Simulation summary

An ultrathin sheet of Hf3Zr2S4Se6 (Cm) (1-layer) was studied in LDA, where its E_vac − E_CBM equals 5.4 eV.

The (110) surface plane of NaBaHgBi (F-43m) (14.1 Å thick) was studied in HSE06, where its E_vac − E_CBM equals 2.8 eV.

The (100) surface plane of gamma-tellurium(IV) oxide (6.4 Å thick) was studied in HISS, where its E_vac − E_CBM equals 3.4 eV.

The (010) surface of BaMg2S3 (Immm) (7.7 Å film) was studied in GAM, where its E_vac − E_CBM equals 2.7 eV.

Within HSE06, the (11-20) surface plane of RbCaCO3F (P-6m2) (5.1 Å thick) is found to have an E_vac − E_CBM of 1.3 eV.

The (001) surface plane of In2HfCl2Br4 (C2/m) (11.9 Å thick) was studied in r2SCAN, where its E_vac − E_CBM equals 3.6 eV.

The (010) surface plane of Cu2GeS2Se (Imm2) (5.6 Å thick) was studied in HISS, where its E_vac − E_CBM equals 4.5 eV.

An ultrathin sheet of TiMo2S6 (Cm) (1-layer) was studied in LDA, where its E_vac − E_CBM equals 6.2 eV.

The (001) surface plane of RbTiSe2 (C2/c) (8.3 Å thick) was studied in HSE03, where its E_vac − E_CBM equals 3.6 eV.

The (100) surface plane of MgGaNO (Pca2_1) (5.6 Å thick) was studied in SOGGA, where its E_vac − E_CBM equals 3.3 eV.

The (11-20) surface plane of BaRuPtO6 (P312) (10.5 Å thick) was studied in HSE06, where its E_vac − E_CBM equals 4.9 eV.

The (010) surface of NaCa3Bi2H (Immm) (9.4 Å film) was studied in LDA, where its E_vac − E_CBM equals 1.9 eV.

The (100) surface plane of ordered PbSe0.5Te0.5 (I4_1/amd) (9.4 Å thick) was studied in TASK, where its E_vac − E_CBM equals 2.9 eV.

Within PBEsol, the (100) surface plane of BeCu2Br4 (I-42m) (5.6 Å thick) is found to have an E_vac − E_CBM of 3.1 eV.

The (11-20) surface plane of KTlI2 (R-3m) (7.4 Å thick) was studied in HSEsol, where its E_vac − E_CBM equals 2.3 eV.

The (101) surface plane of Tl2SeCl2Br4 (I4/m) (5.8 Å thick) was studied in HSE06, where its E_vac − E_CBM equals 4.4 eV.